First-principles data

| Compound | Space group | System | lab value | Functional | Result |
|---|---|---|---|---|---|
| YScSe2 | R-3m | - | - | a calculation of the electrons' pair interaction (RPA screening on LDA's bands, with Morel-Anderson retardation) | renormalized Coulomb parameter μ* at a phonon frequency of 25 meV 0.11 |
| Cu2ZnGa | Pnma | - | - | PBEsol, Reuss's bound at 300 K | BR (300 K, PBEsol) 119 GPa |
| RhScP | P6_3/mmc, no. 194 | - | - | r2SCAN | calculated VBM–CBM gap 0.00 eV |
| Be2CuCo | I4/mmm, no. 139 | - | - | PBEsol | heat of formation -0.23 eV atom⁻¹ |
| RuPSe | P2_1/c, no. 14 | - | - | r2SCAN | average electron effective mass 1.29 m_0 |
| BeSr2N2 | I4/mmm, no. 139 | temperature: 300, doping: 20 | - | r2SCAN | Nv*K* for electrons (n = 10²⁰ cm⁻³, T = 300 K) 0.9; n-type PF_best/PF_worst at room temperature and the optimal doping for the best axis 1.9; p-type Nv*K* at room temperature and a carrier density of 10²⁰ cm⁻³ 2.8; p-type power factor anisotropy at room temperature (best-axis peak over worst-axis value at the same doping) 237.5 |
| SnI2Cl6 | P-1, no. 2 | - | - | r²SCAN+rVV10 | calculated density 3.53 g/cc; decomposition energy (negative if stable) 43 meV per atom; cohesive energy per atom 2.28 eV atom⁻¹ |
| PdLaSi3 | I4mm, no. 107 | - | superconducting temperature = 2.6 K (BaNiSn3 type) | isotropic Eliashberg theory in r²SCAN | superconducting transition temperature from isotropic Eliashberg theory 0.4 K |
| LiAl3 | I4/mmm | - | - | isotropic Eliashberg theory in r²SCAN | Tc obtained from the isotropic Eliashberg equations with the r²SCAN functional 1.8 K |
| MgNiZnAl | F-43m | - | - | r2SCAN | calculated density 5.24 g/cc; cohesive energy per atom 3.06 eV atom⁻¹; D(EF) 0.292 per eV per atom |
| CuNa2CsO2 | Pnnm, no. 58 | temperature: 300 | - | r2SCAN | proportion of heat-carrying phonon scattering due to four-phonon interactions in an r2SCAN BTE calculation at room temperature 16 %; r2SCAN BTE mean free path Λ50 at 50% thermal conductivity accumulation at room temperature 3.3 nm |
| Zn6SnO8 | Fm-3m | - | - | r2SCAN | modulus of elasticity in shear 63 GPa; modulus of elasticity in tension 168 GPa |